DFT results

Compound & Case & Theory & Remark & log10 of the uptake rate ratio of Mo(110) to Si$_3$N$_4$ at 250 °C \\
\hline
bare Mo(110) versus amorphous Si$_3$N$_4$ with 4.3 NH$_2$ and 4.3 NH per nm² & initial uptake of MoCl5 after the inhibitor trichloro(propyl)silane (100 Pa; a full layer wherever it stays), gas-phase precursor at a pressure of 10 Pa & transition-state theory on r2SCAN+rVV10 (no better than guessing on published processes) & this method missed its lab check on sticking probabilities; first steps on ideal surfaces, not a film's selectivity; one patch of a glass that a learned potential made; the slab has a lower form; this approach missed its lab check on selectivity; uptake on Mo(110) is rough; uptake on Si3N4 is rough & 17.5 \\